Within HSE06, orthorhombic TiV$_{5}$ (Cmmm) is found to have a N(E) within ~0.2 eV of E$_{F}$ of 1.090 states/eV per atom.

Within r2SCAN, trigonal VSiGe (P3$_{1}$12) is found to have a N(E) within ~0.2 eV of E$_{F}$ of 0.561 states/eV per atom.

tetragonal CaAuIn$_{3}$ (I4mm) was studied in WC, where its N(E) within ~0.2 eV of E$_{F}$ equals 0.339 states/eV per atom.

Within PBEsol, Ti2Cr (I4/mmm) (-3% biaxial strain in the (001) plane) is found to have a N(E) within ~0.2 eV of E$_{F}$ of 1.736 states/eV per atom, an average band velocity magnitude at E$_{F}$ of 2.454 10⁵ m/s, a strain-induced change in total energy of 21.16 meV atom⁻¹ and an average in-plane normal stress (+ tensile, − compressive) of -7.723 GPa.

tetragonal TiPd$_{2}$ (I4/mmm) (uniaxially strained by +3% along [100]) was studied in MS2, where its N(E) within ~0.2 eV of E$_{F}$ equals 0.565 states/eV per atom and its average band velocity magnitude at E$_{F}$ equals 3.786 10⁵ m/s.

Within r2SCAN, Ru4CoAl5 (P4/mmm) (on the lattice of Cu4CoAl5) is found to have a N(E) within ~0.2 eV of E$_{F}$ of 0.641 states/eV per atom.

CrV2ZnN (P4/mmm) was studied in r2SCAN (remark: doubtful), where its N(E) within ~0.2 eV of E$_{F}$ equals 0.767 states/eV per atom, its spin polarization near the Fermi level equals 20.00 %, its C11 equals 135.2 GPa, its C12 equals 229.7 GPa, its C13 equals 148.2 GPa and its C33 equals 204.7 GPa.

SrAu5Zn (I-4m2) was studied in PBEsol, where its N(E) within ~0.2 eV of E$_{F}$ equals 0.398 states/eV per atom.

Within PBEsol, Ti2TaIr (P4/mmm) is found to have a N(E) within ~0.2 eV of E$_{F}$ of 0.899 states/eV per atom, an average band velocity magnitude at E$_{F}$ of 3.665 10⁵ m/s and an energy difference ΔE with respect to the Ama2 phase of 74.48 meV atom⁻¹.

hexagonal CdWN$_{2}$ (P6$_{3}$/mmc) was studied in TASK, where its N(E) within ~0.2 eV of E$_{F}$ equals 0.081 states/eV per atom.

Zr5Al2Si3 (R-3m) was studied in HSE06, where its N(E) within ~0.2 eV of E$_{F}$ equals 0.372 states/eV per atom.

Within TPSS, tetragonal PdGa$_{6}$ (P4/mmm) is found to have a N(E) within ~0.2 eV of E$_{F}$ of 0.334 states/eV per atom.